First-principles data

rhombohedral ordered Rb2Se0.5Te0.5 (R-3m, #166), neutral selenium-on-tellurium antisite defect, 24 atoms/cell by HLE16 → calculated maximum gap around the Fermi energy 3.127 eV, calculated HOMO-LUMO energy gap ΔEHL 3.127 eV
triclinic InGa5Sb6 (P1, #1), neutral gallium-on-antimony antisite defect (site 3 of 6), 24 atoms per supercell, pure elements as reference by vdW-DF-cx (remark: doubtful: it includes the strain energy of another functional's geometry) → E_f 0.73 eV
orthorhombic ordered Ba0.5Ca0.5O (010) surface (Pnma, #62), d_slab = 3.7 Å by DFT-r2SCAN → ionization potential (IP) 2.42 eV
Nb2CN (Cmc21), S substituting for N, 1 in 8 by DFT-HSE06 → substitutional energy 0.71 eV
monoclinic SrLaCuSe3 (010) surface (P2_1/m, #11), d_slab = 4.1 Å by DFT-HSE06 → calculated band gap 2.84 eV
PdNi5 (P-3m1) by MVS → total magnetic moment per atom 0.70 μ_B/atom
tetragonal Sc2Pd2Sn (P4/mbm, #127) by PET-OMat-S (machine-learned potential) → second-order elastic constant C44 42.30 GPa, ν (Hill average) 0.335, longitudinal wave velocity of the polycrystalline aggregate 4.511 km s⁻¹, transverse sound velocity vt of the polycrystalline aggregate 2.247 km s⁻¹, ΘD (elastic) 279.5 K
MnFe3Se4 (P-42m), As substituting for Se, 1 in 16 by DFT-r2SCAN → largest single-site spin moment (m_max) 3.191 Bohr magnetons